Simulation summary

C in Fd-3m, Mg on C's site next to N on C's site, charge 0, spin 1/2, about Cs symmetry, nucleus: C with 3 C at 1.48 to 1.49 Å and 1 Mg at 1.84 Å, 3.0 Å from the atom with the most spin, mean of 2 alike
functional: DD-PBE0 on HSE06 geometries
isotropic ¹³C hyperfine coupling a: 14.2 MHz
axial ¹³C hyperfine coupling b (A∥ = a + 2b): 10.7 MHz
net spin on the atom (in its Voronoi cell): 0.084 electrons

β-silicon carbide, Cr atom occupying a Si lattice site, 3C polytype, charge 0, spin 1, about Td symmetry, nucleus: C with 3 Si at 1.88 Å and 1 Cr at 1.95 Å, 1.95 Å from the atom with the most spin, mean of 4 alike
functional: PBEsol on HSE06 geometries
isotropic ¹³C hyperfine coupling a: -15.7 MHz
axial ¹³C hyperfine coupling b (A∥ = a + 2b): -0.36 MHz
net spin on the atom (in its Voronoi cell): -0.022 electrons